Computed values

hydroxyl-covered (-111) face of monoclinic-phase HfO2 with 2.3 singly coordinated and 2.3 bridging OH species per nm², MoO2Cl2 adsorbed on a full inhibitor layer of (dimethylamino)trimethylsilane (bound by SiMe3(NMe2) + H* → SiC3H9* + C2H7N; 3.1 per nm²), 1.31 nm² of surface per supercell by ωB97M-V//r2SCAN+rVV10 (remark: not checked against measurements) -> molecular adsorption energy (negative if bound) -0.42 eV
pristine TiN(100), GaCl3 adsorbed on a full inhibitor layer of aniline (bound by aniline → C6H6N* + ½ H2; 4.5 per nm²), 1.78 nm² of surface per supercell by rev-vdW-DF2//r2SCAN+rVV10 (remark: not checked against measurements; its electronic state is in doubt) -> molecular adsorption energy (negative if bound) -0.77 eV
clean (110) surface of tungsten, methoxo(methyl)bis(methylcyclopentadienyl)hafnium adsorbed on a full inhibitor layer of aniline (bound by aniline → C6H6N* + ½ H2; 2.7 per nm²), less one molecule per cell,, 1.48 nm² of surface per supercell by r2SCAN+rVV10 (remark: not checked against measurements) -> molecular adsorption energy (negative if bound) -1.23 eV